AlN(0001), with NH2 on three in four of the top Al atoms and NH3 on the rest, reaction N-H* + MoO2Br2 → N-MoOBr2(OH)*, 1.00 nm² cell / r2SCAN+rVV10 (remark: this method missed its lab check on barriers; a lower path may exist; a proton moves first, over the path's highest saddle; the polar slab has an unscreened field) / transition-state energy of a proton's move on adsorption (relative to the separated reactants) -0.09 eV
amorphous Ta2O5 with 4.7 OH per nm², reaction O-H* + MoOCl4 → O-MoOCl3* + HCl, 1.27 nm² cell / HSE06-D3(BJ)//r2SCAN+rVV10 (remark: r2SCAN+rVV10 missed its lab check on barriers; a lower path may exist; a proton moves first, over the path's highest saddle; one patch of a glass that a learned potential made; the slab has a lower form) / transition-state energy of a proton's move on adsorption (relative to the separated reactants) -1.40 eV